HCOOH adsorbed on (321)-oriented Mo precovered with ethylbenzene at 1.2 × 10¹⁴ molecules/cm², 1.67 nm² cell, PhEt: ethylbenzene by rev-vdW-DF2 (remark: this method missed its lab check on clean surfaces; the clean surface's cell may differ in width) -> change in adsorption energy from the clean surface (positive if weaker) -0.07 eV
Rh(EtCp)(CO)2 adsorbed on Rh(111) precovered with 7.6 O per nm², 1.57 nm² cell by optB88-vdW//rev-vdW-DF2 (remark: the same calculation in rev-vdW-DF2 missed its lab check on clean surfaces; the layer rearranges into a higher form than its reference, and a lower one may exist; it may split as it lands; the layer has a lower arrangement that the search missed; the search may have missed a lower arrangement of the layer) -> change in adsorption energy from the clean surface (positive if weaker) 0.89 eV